Task: estimate the PBEsol result for nitrogen on the oxygen site (next to 2 Hf) in barium hafnium zirconium oxide (Ba2HfZrO6) (P4/mmm) (1 in 18).
Answer: energy of substitution 5.5 eV